Simulation summary

Ti6PdSb (space group P63/mmc)
functional: r2SCAN
V/N: 17.1 Å3/atom

antimony trioxide (space group C2/c)
functional: r2SCAN
theoretical density: 5.74 g/cc
energy above the convex hull of competing phases: 20 meV atom⁻¹
cohesive energy Ec: 4.11 eV atom⁻¹
observed: Sb2O3 (phase not stated): cohesive energy = 4.14 eV per atom (heats of formation); Sb2O3 (valentinite, Pccn): density = 5.829 g/cm³ (298 K, X-ray cell volume)

orthorhombic magnesium silicon nitride
functional: r²SCAN, under hydrostatic pressure
B (hydrostatic compression): 186 GPa

LiFeSe2 (space group I-42d), spins: c
functional: r²SCAN with spin-orbit coupling
E_inv (r2SCAN, negative for inverted bands): 1.31 eV

Cs2RbNa(O2)2 (space group C2)
functional: HSE06
theoretical Eg: 3.45 eV

ThPtSn (space group F-43m)
functional: r2SCAN
V/N: 26.2 Å3/atom

ThPt2Ge2 (space group P4/nmm)
functional: r2SCAN
theoretical density: 13.38 g/cc
cohesive energy Ec: 6.00 eV atom⁻¹
density of states at the Fermi level: 0.34 per eV per atom

LiRhF6 (space group R-3)
functional: PBE
formation enthalpy: -1.84 eV atom⁻¹

La2SBr2 (space group R-3m)
functional: HSE06
theoretical Eg: 0.00 eV

Y(OH)F2·H2O (space group C2/m)
functional: r²SCAN+rVV10
theoretical density: 3.64 g/cc
energy above the convex hull of competing phases: 14 meV atom⁻¹
cohesive energy Ec: 4.89 eV atom⁻¹

Tl2SeCl4 (space group P4/mmm)
functional: r²SCAN+rVV10
V/N: 30.3 Å3/atom

NbS2Br2 (space group C2/m)
functional: r²SCAN+rVV10
V/N: 24.3 Å3/atom

Y(OH)S (space group P21/m)
functional: r²SCAN+rVV10
formation enthalpy: -2.31 eV atom⁻¹

KMgP (space group P4/nmm)
functional: PBE
theoretical density: 2.06 g/cc
energy above the convex hull of competing phases: -150 meV atom⁻¹
cohesive energy Ec: 2.62 eV atom⁻¹

CsSb2S4 (space group P-1)
functional: HSE06
theoretical minimum direct energy gap: 2.31 eV

Ra2BaAg3P3 (space group P-62m)
functional: r²SCAN+rVV10
V/N: 26.8 Å3/atom

Bi2MnTe3I2 (space group R-3m)
functional: r²SCAN+rVV10
magnetic moment: 0.62 Bohr magnetons per atom

Rb2TlScF6 (space group F-43m)
functional: HSE06
V/N: 20.3 Å3/atom

Ca2Fe3O8 (space group C2)
functional: r2SCAN
theoretical density: 4.07 g/cc
energy above the convex hull of competing phases: 34 meV atom⁻¹
cohesive energy Ec: 5.19 eV atom⁻¹

RbGeF3 (space group R3c)
functional: r2SCAN
V/N: 20.2 Å3/atom

NaBaVS4 (space group Ama2)
functional: PBE
theoretical density: 2.93 g/cc
energy above the convex hull of competing phases: 18 meV atom⁻¹
cohesive energy Ec: 4.26 eV atom⁻¹

CaFe2Si2 (space group I4/mmm)
functional: r2SCAN
remark: the magnetic order is undecided
absolute DOS spin polarization at EF: 58 %

LiRuGe (space group Cmcm), metal: Li
functional: r2SCAN
reductive stability limit versus lithium metal: 0.40 V
Q_red (first step, Li uptake): 74 mAh/g
Vox vs. Li: 0.40 V
gravimetric capacity from lithium released in the initial oxidation step: 74 mAh/g

PdPtI4 (space group P21)
functional: rev-vdW-DF2
formation enthalpy: -0.17 eV atom⁻¹